Simulation summary

NaLi3Te2 (space group P-4m2); PBEsol; formation enthalpy: -0.97 eV per atom